Computed values

Compound	Symmetry	System	Method	Remark	E_form [eV]
Hf₈CN₇	P2/m, monoclinic	neutral native nitrogen interstitial (Nᵢ), 32-atom cell, from the pure elements	r2SCAN meta-GGA	doubtful	2.4
Sc₄CSb₂	I4/mmm, tetragonal	neutral scandium vacancy (V_Sc) (10-fold site), 35-atom cell, from the pure elements	SCAN+rVV10	doubtful: it includes the strain energy of another functional's geometry	1.4
Sc₄YMgSe₈	R3m, rhombohedral	neutral magnesium-on-selenium antisite (Mg_Se) (next to 1 Mg and 3 Sc), 28-atom cell, from the pure elements	SevenNet-l3i5 (machine-learned potential)	-	4.5
K2Li2HfSe4	C2/m	neutral Se vacancy (3-fold site), 27-atom cell, from the pure elements	r²SCAN+SOC	doubtful: it includes the strain energy of another functional's geometry	4.2
CuBaK₂N₆O₁₂	Fmmm, orthorhombic	neutral barium-on-potassium antisite (Ba_K), 44-atom cell, from the pure elements	PET-OMat-S (machine-learned potential)	doubtful	-2.3
Al₃Ni₂Ru	P3̄m1, trigonal	neutral aluminum-on-ruthenium antisite (Al_Ru), 36-atom cell, from the pure elements	r2SCAN meta-GGA	doubtful	1.4
Sn₂AlZr₅	C2/c, monoclinic	neutral native zirconium interstitial (Zrᵢ), 32-atom cell, from the pure elements	GGA-PBEsol	-	3.4
MgZn5SSe5	Pm	neutral Zn vacancy (site 1 of 5), 24-atom cell, from the pure elements	PET-OMat-S+D3(BJ) (machine-learned potential)	-	3.3
InCuAg₄	Cm, monoclinic	neutral copper-on-silver antisite (Cu_Ag) (next to 8 Ag and 4 In), 36-atom cell, from the pure elements	HSE06 hybrid DFT	doubtful: it includes the strain energy of another functional's geometry	0.1
Ti5Mo3C2N2	C2	neutral Ti vacancy (site 1 of 4), 36-atom cell, from the pure elements	r2SCAN meta-GGA	-	3.2
In₃Mg₅Sr₂	P4̄m2, tetragonal	neutral native strontium interstitial (Srᵢ), 30-atom cell, from the pure elements	optB88-vdW	doubtful: it includes the strain energy of another functional's geometry	0.4
SnNiNb	P6₃/mmc, hexagonal	neutral tin vacancy (V_Sn), 36-atom cell, from the pure elements	GGA-PBEsol	-	2.8
HfPdSi	Pnma	neutral H interstitial, 24-atom cell, from the pure elements	r2SCAN meta-GGA	-	0.3
Ga₅Rh₆Sc	C2/m, monoclinic	neutral rhodium vacancy (V_Rh) (next to 6 Ga, 6 Rh and 2 Sc), 36-atom cell, from the pure elements	GGA-PBEsol	-	1.4
ZrTe₃	-	neutral tellurium vacancy (V_Te) (next to 4 Zr) in a sheet, 32-atom cell, Te-rich	HSE06 hybrid DFT	doubtful: it includes the strain energy of another functional's geometry	1.7
Zn2Cr3GaSe8	R-3m	neutral Ga-on-Cr antisite, 28-atom cell, from the pure elements	HSE06 hybrid DFT	not the ground state; doubtful: it includes the strain energy of another functional's geometry	1.0